Computed values

- Ba-Ca-Al-Ga compound BaCa$_{2}$Al$_{2}$Ga$_{2}$ (R$\bar{3}$m): vdW-DF volume 28.9 Å³ per atom